Computed values

When Sr6IrAu3 [P2_1/c] is calculated with r²SCAN, the resistivity times mean free path along worst axis is 113 ×10⁻¹⁶ Ω m².
We ran r²SCAN on TiMoPt2 [P4/mmm] and found that its resistivity times mean free path along worst axis is 10.5 ×10⁻¹⁶ Ω m².
We ran r²SCAN on LaNiCu2Ga [Imm2] and found that its resistivity times mean free path along worst axis is 29.3 ×10⁻¹⁶ Ω m².
When YGaI [P-3m1] is calculated with r2SCAN+rVV10, the resistivity times mean free path along worst axis is 233 ×10⁻¹⁶ Ω m².
When ScMg4 [I4/mmm] is calculated with r²SCAN, the resistivity times mean free path along worst axis is 17.8 ×10⁻¹⁶ Ω m².
When Rh2Pt3Cu3 [Immm] is calculated with r²SCAN, the resistivity times mean free path along worst axis is 25.0 ×10⁻¹⁶ Ω m².
When BaNi2N4 [Cmmm] is calculated with r²SCAN, the resistivity times mean free path along worst axis is 226 ×10⁻¹⁶ Ω m².
When La2PtCu3 [Fmmm] is calculated with r²SCAN, the resistivity times mean free path along worst axis is 16.1 ×10⁻¹⁶ Ω m².
We ran r²SCAN on RhPtGa [Pnma] and found that its resistivity times mean free path along worst axis is 24.4 ×10⁻¹⁶ Ω m² and its spin polarisation of current is 19 %.
When LaNiPtGa2 [P4/nmm] is calculated with r²SCAN, the resistivity times mean free path along worst axis is 33.3 ×10⁻¹⁶ Ω m².
We ran r²SCAN on Ca2MgZn4Al3 [P-4m2] and found that its resistivity times mean free path along worst axis is 13.8 ×10⁻¹⁶ Ω m².
We ran r²SCAN on Hf2Au6Ga [C2/m] and found that its resistivity times mean free path along worst axis is 32.9 ×10⁻¹⁶ Ω m².
When ErCuGe [P6_3mc] is calculated with r²SCAN, the resistivity times mean free path along worst axis is 134 ×10⁻¹⁶ Ω m².
When Sr3Ir2Ga3 [Cmcm] is calculated with r²SCAN, the resistivity times mean free path along worst axis is 74.6 ×10⁻¹⁶ Ω m².
When EuSb2F12 [C2] is calculated with r2SCAN+rVV10, the resistivity times mean free path along worst axis is 326 ×10⁻¹⁶ Ω m² and the spin polarisation of current is -6 %.
We ran r²SCAN on Pd6Ag5Bi [Cmmm] and found that its resistivity times mean free path along worst axis is 22.7 ×10⁻¹⁶ Ω m².
We ran r²SCAN on Ca2Pd3AgAs4 [P-4m2] and found that its resistivity times mean free path along worst axis is 47.3 ×10⁻¹⁶ Ω m².
When La2Rh4Sn3Bi [P-4m2] is calculated with r²SCAN, the resistivity times mean free path along worst axis is 52.5 ×10⁻¹⁶ Ω m².
We ran r²SCAN on Sc4NiRu2Sn [R-3m] and found that its resistivity times mean free path along worst axis is 22.6 ×10⁻¹⁶ Ω m² and its spin polarisation of current is 12 %.
When Hg2TaV2S6 [P-1] is calculated with r2SCAN+rVV10, the resistivity times mean free path along worst axis is 235 ×10⁻¹⁶ Ω m² and the spin polarisation of current is -35 %.
When SrAg2Al [P63/mmc] is calculated with r²SCAN, the resistivity times mean free path along worst axis is 34.4 ×10⁻¹⁶ Ω m².
When SrPtZn [P4/nmm] is calculated with r²SCAN, the resistivity times mean free path along worst axis is 72.7 ×10⁻¹⁶ Ω m².
When SrHg2 [Imma] is calculated with r²SCAN, the resistivity times mean free path along worst axis is 21.0 ×10⁻¹⁶ Ω m².
We ran r²SCAN on Pd2PtSb4 [C2/m] and found that its resistivity times mean free path along worst axis is 28.6 ×10⁻¹⁶ Ω m².
We ran r²SCAN on Sc4Zr2Sn3C3 [C2/c] and found that its resistivity times mean free path along worst axis is 104 ×10⁻¹⁶ Ω m².
We ran r²SCAN on ZrIr2Si2 [I4/mmm] and found that its resistivity times mean free path along worst axis is 17.1 ×10⁻¹⁶ Ω m².
We ran r²SCAN on CeMgSn2 [I-42m] and found that its resistivity times mean free path along worst axis is 87.6 ×10⁻¹⁶ Ω m² and its spin polarisation of current is 20 %.
We ran r²SCAN on PaSc2Co2 [Immm] and found that its resistivity times mean free path along worst axis is 38.6 ×10⁻¹⁶ Ω m².
When CoNi3Cu2 [P-3m1] is calculated with r²SCAN, the resistivity times mean free path along worst axis is 9.69 ×10⁻¹⁶ Ω m² and the spin polarisation of current is 65 %.
We ran r²SCAN on Ca2Au3Zn2 [C2/m] and found that its resistivity times mean free path along worst axis is 16.8 ×10⁻¹⁶ Ω m².
We ran r²SCAN on TiGeSb [P4/nmm] and found that its resistivity times mean free path along worst axis is 48.2 ×10⁻¹⁶ Ω m².
We ran r²SCAN on MgPd2Te [P4/mmm] and found that its resistivity times mean free path along worst axis is 14.3 ×10⁻¹⁶ Ω m².